Calculated properties

When Os on AlGaAs2(110) is calculated with r²SCAN with HSE06 band edges (remark: this method failed a lab check: a barrier's change between two contacts on one III–V crystal; this method failed a lab check: a barrier's change between two nitrides or other such compounds on Si or Ge), the Schottky barrier height for electrons is 0.668 eV and the Schottky barrier height for holes is 1.07 eV. We ran r²SCAN+rVV10 with HSE06 band edges on Pm-3m ZrRu(100) on Pmn21 Cu2HgSiSe4(010) (remark: this method failed a lab check: a barrier's change between two metals on one substrate) and found that its Schottky barrier height for electrons is 0.328 eV and its Schottky barrier height for holes is 0.712 eV. When Fm-3m ScSb(100) on P63/mmc AgCoO2(10-10) is calculated with r²SCAN+rVV10 with HSE06 band edges (remark: this method failed a lab check: a barrier's change between two metals on one substrate), the Schottky barrier height for electrons is 1.07 eV and the Schottky barrier height for holes is 1.72 eV. We ran r²SCAN+rVV10 with HSE06 band edges on the tetragonal MoO2(001)/rhombohedral InSe(0001) interface (remark: this method failed a lab check: a barrier's change between two metals on one substrate) and found that its Schottky barrier height for electrons is -0.251 eV and its Schottky barrier height for holes is 1.37 eV. We ran r²SCAN+rVV10 with HSE06 band edges on the Ru(0001)/Ca3PN(100) interface, coincidence cell 3 (remark: this method failed a lab check: a barrier's change between two metals on one substrate) and found that its Schottky barrier height for electrons is 1.57 eV and its Schottky barrier height for holes is 0.0457 eV. When the Ag(110)/La4O4Se3(110) interface is calculated with r²SCAN+rVV10 with HSE06 band edges (remark: this method failed a lab check: a barrier's change between two metals on one substrate), the Schottky barrier height for electrons is 0.821 eV and the Schottky barrier height for holes is 1.41 eV. We ran r²SCAN+rVV10 with HSE06 band edges on I4/m Hf5Te4(110) on P-3m1 La2O2S(0001) (remark: this method failed a lab check: a barrier's change between two metals on one substrate) and found that its Schottky barrier height for electrons is 0.613 eV and its Schottky barrier height for holes is 3.47 eV. When the RhTe(10-10)/AlGaN2(100) [wurtzite (11-20)] interface, coincidence cell 2 is calculated with r²SCAN+rVV10 with HSE06 band edges (remark: this method failed a lab check: a barrier's change between two metals on one substrate), the Schottky barrier height for electrons is 2.14 eV and the Schottky barrier height for holes is 2.25 eV.